DFT results

MnFe3 in R-3m, -0.5% biaxial strain in the (11-20) plane
functional: PET-OMat-S (machine-learned potential)
volume: 11.1 Å³/atom

cubic barium zirconate in No. 221, at 6 GPa
functional: PBE
calculated band gap: 3.26 eV
lab value: BaZrO3 (cubic perovskite, Pm-3m) at ambient pressure: band gap = 5.3 eV

GdScO3 in Pnma
functional: MS2
electron effective mass: 3.18 m_e

tetragonal Na4AsBr in No. 139, -2% biaxial strain parallel to (001)
functional: PBE
lattice constant a: 6.550 Å
lattice constant c: 7.825 Å
density: 2.442 g/cm³
mean distance to the nearest neighbour: 3.031 Å
shortest distance from As to its first shell of neighbours: 3.031 Å
longest distance from As to its first shell of neighbours: 3.031 Å